Calculated properties

Compound & Symmetry & Case & Functional & Remark & Result \\
\hline
tetragonal Pb1 S5 Sr4 & No. 139 & - & WC & - & volume 27 Å³ per atom \\
rhombohedral Cu3 K3 P2 & No. 166 & pressurized to 4 GPa & WC & - & theoretical band gap 0.9 eV \\
trigonal S1 Se2 Sr3 & No. 164 & -0.5% uniaxial deformation along [1-100] & HSE06 & - & volume 30 Å³ per atom \\
tetragonal Mg1 Rh2 W1 & No. 123 & +3% equibiaxial strain in (100) & PET-OMAD-S (machine-learned potential) & without LO-TO splitting & highest zone-center phonon 254 cm⁻¹ \\
monoclinic Ba1 O6 Sr5 & No. 12 & - & PBEsol & - & static dielectric constant 25 \\
orthorhombic N1 O1 P1 & No. 24 & +2% equibiaxial strain in (010) & PBEsol & - & theoretical band gap 4.9 eV \\
monoclinic Al2 Hg1 Se2 Te2 & No. 5 & - & HSE06 & - & theoretical smallest direct gap 1.931 eV \\
RbSe & P-6m2 & - & r2SCAN & - & volume 39 Å³ per atom \\